Computed values

At the LDA level, ScCo2Pb (Fm-3m) shows an average DOS within approximately ±0.2 eV of the Fermi level of 0.516 states/eV per atom, a Fermi velocity averaged over the Fermi surface of 3.443 10⁵ m/s, a spin polarisation near the Fermi level of 41.54 % and a largest atomic spin magnetic moment of 0.585 Bohr magnetons.
According to OFR2, TiNbCN (Pmma) has an average DOS within approximately ±0.2 eV of the Fermi level of 0.338 states/eV per atom.
At the SCAN+rVV10 level, CaPdAg₄ (F4̄3m, #216) (+0.5% biaxial strain parallel to (111)) shows an average DOS within approximately ±0.2 eV of the Fermi level of 0.253 states/eV per atom, an E_strained − E_unstrained of 0.299 meV atom⁻¹ and an average in-plane stress (σxx + σyy)/2 (tensile > 0) of 0.688 GPa.
At the PBEsol level, TiWGe2Si2 (C2) shows an average DOS within approximately ±0.2 eV of the Fermi level of 0.408 states/eV per atom, a modulus of rigidity (Hill average) of 108.3 GPa, a Young's modulus (Voigt–Reuss–Hill average) of 267.1 GPa, a ħω_p (directional average) of 3.311 eV, a ρ0λ averaged over transport directions of 18.97 10⁻¹⁶ Ω m² and a ν (Hill average) of 0.233.
At the r2SCAN level, MgZrPd₂ (P4/mmm, #123) shows an average DOS within approximately ±0.2 eV of the Fermi level of 0.690 states/eV per atom and a Fermi velocity averaged over the Fermi surface of 4.145 10⁵ m/s.
At the PBEsol level, TaVMo2 (C2/m) shows an average DOS within approximately ±0.2 eV of the Fermi level of 0.813 states/eV per atom, a Fermi velocity averaged over the Fermi surface of 5.436 10⁵ m/s, a modulus of rigidity (Hill average) of 86.16 GPa, a Young's modulus (Voigt–Reuss–Hill average) of 230.9 GPa, a ħω_p (directional average) of 7.555 eV and a ρ0λ averaged over transport directions of 6.262 10⁻¹⁶ Ω m².
According to r2SCAN, Au3Ag (P-6m2) has an average DOS within approximately ±0.2 eV of the Fermi level of 0.273 states/eV per atom, a Fermi velocity averaged over the Fermi surface of 13.37 10⁵ m/s, a ħω_p (directional average) of 8.693 eV, a free-carrier plasma energy in the ab plane of 9.220 eV, an unscreened plasma frequency along c of 7.528 eV and a ρ0λ averaged over transport directions of 8.963 10⁻¹⁶ Ω m².
According to r2SCAN, TiNiSn (P63/mmc) has an average DOS within approximately ±0.2 eV of the Fermi level of 0.886 states/eV per atom, a ħω_p (directional average) of 4.212 eV, a free-carrier plasma energy in the ab plane of 2.674 eV, an unscreened plasma frequency along c of 6.239 eV, a ρ0λ averaged over transport directions of 9.399 10⁻¹⁶ Ω m² and a bulk resistivity × MFP, basal plane of 26.47 10⁻¹⁶ Ω m².
According to LDA, Ti₆GaSn₂ (P6̄2m, #189) has an average DOS within approximately ±0.2 eV of the Fermi level of 0.827 states/eV per atom.
At the TM level, TaNb (Fd3̄m, #227) shows an average DOS within approximately ±0.2 eV of the Fermi level of 1.393 states/eV per atom and a Fermi velocity averaged over the Fermi surface of 5.439 10⁵ m/s.
According to HSE06, CaAg₂InS₄ (I4̄2m, #121) has an average DOS within approximately ±0.2 eV of the Fermi level of 0.150 states/eV per atom, a modulus of rigidity (Hill average) of 14.70 GPa, a Young's modulus (Voigt–Reuss–Hill average) of 40.40 GPa, an elastic modulus C11 of 114.6 GPa, an elastic modulus C12 of 59.30 GPa and an elastic modulus C13 of 19.78 GPa.
At the PBEsol level, CrB-type calcium monosilicide (Cmcm, #63) (-3% uniaxial deformation along [100], cell otherwise fixed) shows an average DOS within approximately ±0.2 eV of the Fermi level of 0.483 states/eV per atom, a Fermi velocity averaged over the Fermi surface of 3.888 10⁵ m/s, a ħω_p (directional average) of 3.178 eV, a ρ0λ averaged over transport directions of 23.05 10⁻¹⁶ Ω m², an E_strained − E_unstrained of 6.483 meV atom⁻¹ and a uniaxial tensile stress (negative in compression) of -3.087 GPa.